Computed values

Within transition-state theory on ωB97M-V//r²SCAN+rVV10, the reaction N-H* + HfCp(OMe)3 → N-Hf(C5H5)(OMe)2* + MeOH (HfCp(OMe)3 = (cyclopentadienyl)trimethoxohafnium) on a-Si$_{3}$N$_{4}$ with 4.3 NH$_{2}$/nm² and 4.3 NH/nm² (1.16 nm² supercell, gas pressure 10 Pa) (remark: r2SCAN+rVV10 missed its lab check on sticking probabilities; its edge-sharing tetrahedra may be unusually reactive; one patch of a glass that a learned potential made; the slab has a lower form) is found to have an Arrhenius activation energy of the reaction from the adsorbed state at 250 °C of 0.74 eV, a log10 k$_{fwd}$ (k$_{fwd}$ in s⁻¹, adsorbed reactant) at 250 °C of 6.1, a log10 of the reverse rate constant in s⁻¹ at 250 °C of 12.5 and a log10 of the reaction probability at 250 °C of -3.7.